## ordered Al0.5InGa0.5NAs (space group P2), uniaxial [010] strain of +0.8%
DFT-PBE results
lattice constant a: 5.293 Å
lattice constant b: 5.393 Å
lattice constant c: 5.382 Å
density: 5.451 g/cm³
mean distance to the nearest neighbour: 2.184 Å
shortest distance from In to its first shell of neighbours: 2.324 Å

## K4CuAlF8 (space group C2/m), (001) in-plane biaxial strain of -1%
DFT-PBEsol results
volume: 15.4 Å³/atom

## Pb3HfTi2O9 (space group Pm)
MACE-MPA-0 (machine-learned potential) results
shear modulus (Hill average): 28.57 GPa
Young's modulus (Hill average): 73.79 GPa
Poisson's ratio (Hill average): 0.291
longitudinal speed of sound in a polycrystal: 3.482 km/s
transverse speed of sound in a polycrystal: 1.889 km/s
elastic Debye temperature: 258.1 K

## ZrSe2 (zirconium diselenide) (space group P42/nmc)
SevenNet-l3i5 (machine-learned potential) results
remark: without LO-TO splitting
highest zone-center phonon frequency: 218 cm-1

## Cs3ZnBr5 (space group I4/mcm), (001) in-plane biaxial strain of -1.5%
HSE06@PBE results
computed band gap: 4.94 eV

## LiScF4 (lithium scandium tetrafluoride) (space group R-3m), shear strain of +1.5% between the [0001] and [1-100] directions
HSEsol results
computed smallest direct gap: 8.283 eV

## TaGe (space group F-43m)
PET-OMAD-S (machine-learned potential) results
volume: 24.1 Å³/atom

## Ta4Co7Cu (space group C2/m), (100) in-plane biaxial strain of -1%
EAM (force field) results
volume: 12.9 Å³/atom

## Ru4GeV (space group P-6)
PET-OMat-S (machine-learned potential) results
bulk modulus: 186 GPa

## ordered In0.5Al0.5As0.5P0.5 (space group Pmm2)
DFT (LDA) results
lowest optical phonon at the zone centre (negative if imaginary): 78.97 cm⁻¹

## SnZn3O4 (space group P3m1)
DFT-PBEsol results
volume: 13.2 Å³/atom

## 4H-SiC (space group P63mc), at 10 GPa
DFT-PBE results
lattice constant a: 3.050 Å
lattice constant c: 9.983 Å
density: 3.312 g/cm³
mean distance to the nearest neighbour: 1.867 Å
shortest distance from Si to its first shell of neighbours: 1.866 Å
longest distance from Si to its first shell of neighbours: 1.877 Å
measured: SiC (4H, P63mc) at ambient pressure: a = 3.073, c = 10.05 Å, density 3.2 g/cm³

## ordered GeSe0.5Te0.5 (space group Cm), uniaxial [010] strain of +1.5%
HSE06@PBE results
computed band gap: 0.61 eV

## L21 NbRu2Al
DFT-r2SCAN results
bulk modulus: 247 GPa

## cubic lutetium dihydride, -3% equibiaxial strain in (001), other strain components zero
PET-OMat-S (machine-learned potential) results
lowest optical phonon at the zone centre (negative if imaginary): 1056 cm⁻¹

## VRuO4 (space group Cmmm), +2.4% uniaxial strain along [001]
DFT (LDA) results
density of states at the Fermi level: 0.734 states/eV per atom